DFT results

1. amorphous InGaZnO4 with a low mass density of 5.24 g cm⁻³, O atom (neighbours Zn at 1.96 Å (which has 4 O), Zn at 1.98 Å (4 O), In at 2.19 Å (6 O), In at 2.22 Å (4 O); 2.51 Å from the defect) at an O vacancy (charge 0; the missing O was bonded to 2 In and 1 Zn; nearest metals In at 1.6 Å, In at 1.7 Å, Zn at 2.2 Å, Ga at 3.2 Å and Zn at 3.3 Å): HSE06 on r²SCAN geometries (remark: such values missed their lab check; a learned potential made the glass) oxygen-17 quadrupolar coupling C_Q -2.09 MHz, ηQ 0.69
2. gas-phase reaction VCl4 → VCl3 + Cl: ωB97M(2)//PBE0-D3(BJ) DH_298 (bond dissociation enthalpy) 316.3 kJ mol⁻¹
3. gas-phase dissociative electron attachment e⁻ + Hf(SiMe3)(OMe)3 → Hf(SiMe3)(OMe)2⁻ + OCH3: PBE0-D3(BJ)//ωB97X-D3(BJ) (remark: not checked against measurements) thermochemical onset at 0 K 4.95 eV
4. carborundum (space group P6_3mc), single Shockley stacking fault (1SSF) (3,1) on the (0001) plane, 4H polytype, Zhdanov notation read towards the Si face, free-electron concentration n = 10×10²⁰ cm⁻³: PBEsol on r²SCAN geometries (remark: not checked against measurements) fault energy per unit area -33.4 mJ/m²
5. gaseous CoCl2(NH3), name: amminedichlorocobalt: ωB97X-D3(BJ) r(Co-Cl) (center to ligand) 2.156 Å, Co–N separation 2.090 Å, Cl-Co-Cl bond angle 154 °, smallest Cl–Co–N bond angle 101 °, largest Cl–Co–N bond angle 105 °
6. H interstitial at SiO2/polar GaN interfaces, 2.2 Å into the GaN from interface 2, the N face, (000-1), of GaN against SiO2, bonded to 1 N at charge +1, bonded to 3 Ga at charge -1, Fermi level at the VBM of GaN, against H2 molecules: r²SCAN (remark: one site in one model; not checked against measurements) E_f (q = +1) -0.91 eV, E_f (q = 0) 2.78 eV, E_f (q = -1) 3.94 eV
7. gaseous CdH, name: cadmium monohydride: ωB97M-V without VV10//ωB97X-D3(BJ) (remark: not checked against measurements) mean static electronic polarisability 7.51 Å^3
8. wurtzite gallium mononitride (space group P6_3mc), Sc_Ga–Va_Ga complex, net spin moment: 2 μB for charge +1, 3 μB for charge 0: r²SCAN (remark: may be a broken-symmetry spin state; the spin is unsure; the pair isn't bound at some charges; one charge would lose its carrier to a band; such values missed their lab check) photoluminescence linewidth at 0 K for recombination of a conduction-band electron with the defect in charge state +1 0.31 eV
9. reaction Zn(C2H5)(hfac)* → Zn(hfac)* + C2H5* on Cu(111), hfac: hexafluoroacetylacetonate: harmonic transition-state theory on RPBE//rev-vdW-DF2 log10 of the reverse rate constant in s⁻¹ at 300 °C, per site at unit coverages 9.0, common logarithm of the reaction probability per molecule striking the surface from the gas at 300 °C -9.9
10. polar orthorhombic (Pca21) ZrO2 with Sc on 3.12% of the cation sites and V on 3.12% of the cation sites, stress-free, one quasi-random Zr30ScVO64 cell, single domain, axis 1 the long one and 3 along the polarization as counted from fluorite: LDA (remark: not checked against measurements) elastic stiffness C11 362 GPa, elastic stiffness C22 375 GPa, elastic stiffness C33 366 GPa, elastic stiffness C23 126 GPa, elastic stiffness C13 115 GPa, elastic stiffness C12 143 GPa
11. tetragonal (P42/nmc) ZrO2 with La on 6.25% of the cation sites and Nb on 6.25% of the cation sites, clamped to the polar phase's (001) plane at -2% biaxial strain, in its own lowest orientation, one quasi-random Zr28La2Nb2O64 cell: r²SCAN (remark: not checked against measurements) ⟨ε∞⟩ 5.10
12. TiO2:La,F (rutile, 1 La_Ti + 1 F_O in 16 f.u.), lowest-energy arrangement identified, zero stress, space group Cm (No. 8): DD-PBE0 on r²SCAN+rVV10 geometries (remark: not checked against measurements; the rutile cell is partly reconstructed; the rutile cell can't hold a distortion that may lower it) computed band gap 3.26 eV